| formula | case | functional | remark | E<sub>F</sub> relative to the VB edge [eV] | increase in the optical gap ΔE<sub>g</sub>,opt [eV] |
|---|---|---|---|---|---|
| Ia-3 phase of In<sub>2</sub>O<sub>3</sub> with molybdenum incorporated at 3.12% of its indium sites (9.5×10²⁰ dopants per cm³) | periodic array of neutral dopants, site beside 6 O, at the undoped r2SCAN lattice, site symmetry -3, no spin-orbit coupling | r2SCAN meta-GGA | the same calculation in HSE06 missed its lab check; another form is close in energy, and other methods may prefer it; dopant states pin the Fermi level, so the carrier count is an estimate | 2.272 | 0.621 |